the gas-phase protolysis SiHCl3 + PH3 → PH2SiHCl2 + HCl by transition-state theory with Eckart tunneling on PBE0-D3(BJ)//ωB97X-D3(BJ) (remark: the same calculation in ωB97M-V missed its lab check on rates) -> log10(k_∞/cm³ molecule⁻¹ s⁻¹) at 100 °C -32.8, log10(k_∞/cm³ molecule⁻¹ s⁻¹) at 200 °C -28.7, log10(k_∞/cm³ molecule⁻¹ s⁻¹) at 300 °C -25.9, log10(k_∞/cm³ molecule⁻¹ s⁻¹) at 400 °C -23.9
gas-phase reaction of RhCl(CO)₂ with CH₃C(O)OH to form Rh(CH₃C(O)O)(CO)₂ by proton transfer and HCl elimination by transition-state theory with Eckart tunneling on PBE0-D3(BJ)//ωB97X-D3(BJ) (remark: the same calculation in ωB97M-V missed its lab check on rates; overstated, as the saddle lies below the reactants) -> log10(k_∞/cm³ molecule⁻¹ s⁻¹) at 100 °C -12.8, log10(k_∞/cm³ molecule⁻¹ s⁻¹) at 200 °C -13.3, log10(k_∞/cm³ molecule⁻¹ s⁻¹) at 300 °C -13.6, log10(k_∞/cm³ molecule⁻¹ s⁻¹) at 400 °C -13.8
Ta(N(CH₃)₂)5 + Si₂H₆ → Ta(N(CH₃)₂)4(SiH₃) + SiH₃N(CH₃)₂ (silylation, gas phase) by transition-state theory with Eckart tunneling on ωB97M-V//ωB97X-D3(BJ) (remark: not checked against measurements) -> log10(k_∞/cm³ molecule⁻¹ s⁻¹) at 100 °C -31.2, log10(k_∞/cm³ molecule⁻¹ s⁻¹) at 200 °C -28.3, log10(k_∞/cm³ molecule⁻¹ s⁻¹) at 300 °C -26.3, log10(k_∞/cm³ molecule⁻¹ s⁻¹) at 400 °C -24.9
reaction HfF₄(g) + SiHCl₃(g) → Hf(SiCl₃)F₃(g) + HF(g) by transition-state theory with Eckart tunneling on r2SCAN-D4//ωB97X-D3(BJ) (remark: not checked against measurements) -> log10(k_∞/cm³ molecule⁻¹ s⁻¹) at 100 °C -40.6, log10(k_∞/cm³ molecule⁻¹ s⁻¹) at 200 °C -34.8, log10(k_∞/cm³ molecule⁻¹ s⁻¹) at 300 °C -31.1, log10(k_∞/cm³ molecule⁻¹ s⁻¹) at 400 °C -28.6
homogeneous gas reaction Si(OCH₃)₄ + NH₂ → Si(OCH₂)(OCH₃)₃ + NH₃ (abstraction route) by transition-state theory with Eckart tunneling on PBE0-D3(BJ)//ωB97X-D3(BJ) -> log10(k_∞/cm³ molecule⁻¹ s⁻¹) at 100 °C -14.2, log10(k_∞/cm³ molecule⁻¹ s⁻¹) at 200 °C -14.0, log10(k_∞/cm³ molecule⁻¹ s⁻¹) at 300 °C -13.8, log10(k_∞/cm³ molecule⁻¹ s⁻¹) at 400 °C -13.6
gas-phase SiH₂Cl₂ activation by IrCl₃ through oxidative addition to yield IrH(SiHCl₂)Cl₃ by transition-state theory with Eckart tunneling on PW6B95-D3(BJ)//ωB97X-D3(BJ) (remark: the same calculation in ωB97M-V missed its lab check on rates; overstated, as the saddle lies below the reactants; may be far slower at low pressure; another path may be far faster; strong spin-orbit coupling is left out) -> log10(k_∞/cm³ molecule⁻¹ s⁻¹) at 100 °C -10.7, log10(k_∞/cm³ molecule⁻¹ s⁻¹) at 200 °C -11.6, log10(k_∞/cm³ molecule⁻¹ s⁻¹) at 300 °C -12.2, log10(k_∞/cm³ molecule⁻¹ s⁻¹) at 400 °C -12.6
gas-phase H₂O activation by Pt(CH₃)₂(CO)₂ through oxidative addition to yield PtH(CH₃)₂(OH)(CO)₂ by transition-state theory with Eckart tunneling on PW6B95-D3(BJ)//ωB97X-D3(BJ) (remark: the same calculation in ωB97M-V missed its lab check on rates; may be far slower at low pressure) -> log10(k_∞/cm³ molecule⁻¹ s⁻¹) at 100 °C -54.3, log10(k_∞/cm³ molecule⁻¹ s⁻¹) at 200 °C -45.7, log10(k_∞/cm³ molecule⁻¹ s⁻¹) at 300 °C -40.1, log10(k_∞/cm³ molecule⁻¹ s⁻¹) at 400 °C -36.1
gas-phase ligand exchange Rh(C2H4)2(acac) + Si2H6 → RhH(C2H4)2 + CH3C(O)CHC(CH3)OSiH2SiH3, acac: acetylacetonate by transition-state theory with Eckart tunneling on ωB97M-V//ωB97X-D3(BJ) (remark: not checked against measurements) -> log10(k_∞/cm³ molecule⁻¹ s⁻¹) at 100 °C -26.8, log10(k_∞/cm³ molecule⁻¹ s⁻¹) at 200 °C -24.2, log10(k_∞/cm³ molecule⁻¹ s⁻¹) at 300 °C -22.6, log10(k_∞/cm³ molecule⁻¹ s⁻¹) at 400 °C -21.4
gas-phase formation of Mo(CH₂CHCH₂)₃(CH₃O) and CH₃CHCH₂ from Mo(CH₂CHCH₂)₄ and CH₃OH by protonolysis by transition-state theory with Eckart tunneling on ωB97M-V//ωB97X-D3(BJ) (remark: this method missed its lab check on rates) -> log10(k_∞/cm³ molecule⁻¹ s⁻¹) at 100 °C -24.2, log10(k_∞/cm³ molecule⁻¹ s⁻¹) at 200 °C -22.1, log10(k_∞/cm³ molecule⁻¹ s⁻¹) at 300 °C -20.7, log10(k_∞/cm³ molecule⁻¹ s⁻¹) at 400 °C -19.7
gas-phase ligand exchange PtH(CH3)2Cp + BH3 → PtH2(CH3)Cp + BH2CH3 by transition-state theory with Eckart tunneling on ωB97M-V//ωB97X-D3(BJ) (remark: not checked against measurements; a lower saddle may exist) -> log10(k_∞/cm³ molecule⁻¹ s⁻¹) at 100 °C -23.7, log10(k_∞/cm³ molecule⁻¹ s⁻¹) at 200 °C -21.6, log10(k_∞/cm³ molecule⁻¹ s⁻¹) at 300 °C -20.2, log10(k_∞/cm³ molecule⁻¹ s⁻¹) at 400 °C -19.2
gas-phase reaction MoCp2 + Si(OH)(NH2)3 → MoH(OSi(NH2)3)Cp2, second reactant: a molecular model of a silanol on nitride; surface modeled: silicon nitride by transition-state theory with Eckart tunneling on PBE0-D3(BJ)//ωB97X-D3(BJ) (remark: not checked against measurements; needs a change of spin, so may be far slower; another path, which needs no crossing of spins, may set the rate) -> log10 of the high-pressure-limit rate constant (cm³ molecule⁻¹ s⁻¹) for the singlet pathway at 100 °C -21.2, log10 of the high-pressure-limit rate constant (cm³ molecule⁻¹ s⁻¹) for the singlet pathway at 200 °C -20.2, log10 of the high-pressure-limit rate constant (cm³ molecule⁻¹ s⁻¹) for the singlet pathway at 300 °C -19.6, log10 of the high-pressure-limit rate constant (cm³ molecule⁻¹ s⁻¹) for the singlet pathway at 400 °C -19.1
gas-phase protolysis Sc(acac)3 + HI → Sc(acac)2I + Hacac, Hacac: acetylacetone (enol), acac: acetylacetonate by transition-state theory with Eckart tunneling on PBE0-D3(BJ)//ωB97X-D3(BJ) (remark: the same calculation in ωB97M-V missed its lab check on rates; overstated, as the saddle lies below the reactants) -> log10(k_∞/cm³ molecule⁻¹ s⁻¹) at 100 °C -14.3, log10(k_∞/cm³ molecule⁻¹ s⁻¹) at 200 °C -14.4, log10(k_∞/cm³ molecule⁻¹ s⁻¹) at 300 °C -14.5, log10(k_∞/cm³ molecule⁻¹ s⁻¹) at 400 °C -14.5
gas-phase ligand exchange Ir(hfac)(CO)2 + SiH3N(CH3)2 → Ir(N(CH3)2)(CO)2 + SiH3OC(CF3)(CHC(CF3)(O)), hfac: hexafluoroacetylacetonate by transition-state theory with Eckart tunneling on PW6B95-D3(BJ)//ωB97X-D3(BJ) (remark: not checked against measurements; a far lower saddle may exist) -> log10(k_∞/cm³ molecule⁻¹ s⁻¹) at 100 °C -25.3, log10(k_∞/cm³ molecule⁻¹ s⁻¹) at 200 °C -22.5, log10(k_∞/cm³ molecule⁻¹ s⁻¹) at 300 °C -21.6, log10(k_∞/cm³ molecule⁻¹ s⁻¹) at 400 °C -20.9
gas-phase protolysis Cu(P(CH3)3)(acac) + HCl → Cu(P(CH3)3)Cl + Hacac, Hacac: acetylacetone (enol), acac: acetylacetonate by transition-state theory with Eckart tunneling on PBE0-D3(BJ)//ωB97X-D3(BJ) (remark: the same calculation in ωB97M-V missed its lab check on rates; overstated, as the saddle lies below the reactants) -> log10(k_∞/cm³ molecule⁻¹ s⁻¹) at 100 °C -9.7, log10(k_∞/cm³ molecule⁻¹ s⁻¹) at 200 °C -10.5, log10(k_∞/cm³ molecule⁻¹ s⁻¹) at 300 °C -11.1, log10(k_∞/cm³ molecule⁻¹ s⁻¹) at 400 °C -11.5
gas-phase formation of WOFI₃ and HF from WOF₂I₂ and HI by protonolysis by transition-state theory with Eckart tunneling on ωB97M-V//ωB97X-D3(BJ) (remark: this method missed its lab check on rates) -> log10(k_∞/cm³ molecule⁻¹ s⁻¹) at 100 °C -24.2, log10(k_∞/cm³ molecule⁻¹ s⁻¹) at 200 °C -22.0, log10(k_∞/cm³ molecule⁻¹ s⁻¹) at 300 °C -20.5, log10(k_∞/cm³ molecule⁻¹ s⁻¹) at 400 °C -19.4
NbF₅ + GeH₂ → Nb(GeH₂F)F₄ (insertion, gas phase) by transition-state theory with Eckart tunneling on CCSD(T)//ωB97X-D3(BJ) (remark: the same calculation in ωB97M-V missed its lab check on rates; in ωB97M-V at 300 °C it's limited by collisions, so only an upper bound; overstated, as the saddle lies below the reactants; may be far slower at low pressure; its basis overbinds saddles with such heavy atoms, so the barrier is probably too low) -> log10(k_∞/cm³ molecule⁻¹ s⁻¹) at 100 °C -9.5, log10(k_∞/cm³ molecule⁻¹ s⁻¹) at 200 °C -9.5, log10(k_∞/cm³ molecule⁻¹ s⁻¹) at 300 °C -9.4, log10(k_∞/cm³ molecule⁻¹ s⁻¹) at 400 °C -9.5